{"formula": "B1 magnesium telluride(001) surface", "case": "9.0 Å film", "xc": "DFT (r2SCAN)", "computed E_gap [eV]": 1.07, "experiment": "bulk MgTe (phase not stated): band gap = 3.49 eV"}
{"formula": "SnSi3O8", "sg": "P2", "xc": "DFT (PBE)", "me* [m_0]": 0.37}
{"formula": "C1 N2 Ti2 Zr1", "sg": "I4mm", "case": "phosphorus incorporated on the nitrogen sublattice (P_{N}) (next to 2 Ti and 4 Zr), 1 in 10", "xc": "DFT (r2SCAN)", "near-Fermi-level density of states (DOS, window half-width ≈ 0.4 eV) [states/eV per atom]": 0.331}
{"formula": "ordered W0.75Mo0.25Si2", "sg": "Cmmm", "case": "neutral tungsten vacancy (V_{W}) (site 2 of 2), 36-atom cell", "xc": "DFT (PBE)", "avg. 1NN radial relaxation around the defect (+ outward, − inward) [Å]": -0.045, "largest host-atom relaxation distance [Å]": 0.081}
{"formula": "Al2 Ga1 Li3 O6", "sg": "C2/m", "xc": "DFT (PBEsol)", "B0 [GPa]": 144}
{"formula": "Ag1 Tl3", "sg": "Fm-3m", "xc": "MACE-MPA-0 (machine-learned potential)", "B0 [GPa]": 30}
{"formula": "BN", "sg": "Fmm2", "xc": "DFT-LDA", "remark": "doubtful: it includes the strain energy of another functional's geometry", "E_f [eV/atom]": -1.50, "experiment": "BN (phase not stated): formation enthalpy = -252 kJ/mol (298 K)"}
{"formula": "Y2Sc3InN6", "sg": "Cm", "case": "neutral In interstitial, 24-atom cell, from the pure elements", "xc": "DFT (PBEsol)", "energy of formation [eV]": 9.89}
{"formula": "zinc metatitanate (ZnTiO3)", "sg": "P-1", "xc": "DFT (PBEsol)", "a [Å]": 3.166, "lattice parameter b [Å]": 5.813, "c-axis length [Å]": 6.601}
{"formula": "Ge1 Ni1 Pd1 Si1", "sg": "Pmm2", "case": "copper incorporated on the nickel sublattice (Cu_{Ni}), 12.5% Cu", "xc": "DFT (PBEsol)", "a [Å]": 3.294, "lattice parameter b [Å]": 3.294, "c-axis length [Å]": 4.976, "mean dopant-site bond length (CN = 10) [Å]": 2.645, "per-atom volume change ΔV/V0 [%]": 0.626}
{"formula": "Cr3 Ge2", "sg": "P-6m2", "xc": "DFT (r2SCAN)", "a [Å]": 4.050, "c-axis length [Å]": 4.815}
{"formula": "α-gallia(0001) surface", "case": "6.7 Å film", "xc": "revPBE", "computed E_gap [eV]": 3.27, "experiment": "bulk Ga2O3 (α, corundum, R-3c): band gap = 5.1 eV"}
{"formula": "Pt2 Se6 Sn1", "sg": "C2/m", "case": "2D sheet, 1 layer", "xc": "PBE+D3(BJ)", "cleavage energy Ecl [J m⁻²]": 0.50}
{"formula": "manganese disulphide (MnS2)", "sg": "Pa-3", "case": "(001) surface, 5.4 Å film", "xc": "DFT (r2SCAN)", "near-Fermi-level density of states (DOS, window half-width ≈ 0.2 eV) [states/eV per atom]": 0.193, "spin polarisation near the Fermi level [%]": -54.87, "maximum local spin moment [μB]": 3.129}
{"formula": "Cs2Te", "sg": "Pnma", "case": "(110) surface, 9.7 Å film", "xc": "DFT (PBEsol)", "E_surf [J m⁻²]": 0.17}
{"formula": "As2 Sb1 Y3", "sg": "Immm", "xc": "DFT (PBE)", "E_f [eV/atom]": -1.41}